Simulation summary

GGA-PBEsol run on La2Cu [P-3m1, No. 164] finished: electronic DOS in a window of about ±0.2 eV centered on the Fermi energy = 0.934 states/eV per atom, G_Hill = 12.47 GPa, Hill Young's modulus EH = 33.11 GPa, c11 = 49.86 GPa, c12 = 19.44 GPa, c13 = 21.78 GPa
GGA-PBEsol run on PdIn2SnBi [P3m1] finished: electronic DOS in a window of about ±0.2 eV centered on the Fermi energy = 0.447 states/eV per atom
GGA-PBEsol run on NiB [Cmcm] finished: electronic DOS in a window of about ±0.2 eV centered on the Fermi energy = 0.285 states/eV per atom, average vF = 4.546 10⁵ m/s
HSEsol run on TiPtAl2 [P4/mmm, No. 123], same cell size and shape as TiNiAl2 finished: electronic DOS in a window of about ±0.2 eV centered on the Fermi energy = 0.260 states/eV per atom, average vF = 5.388 10⁵ m/s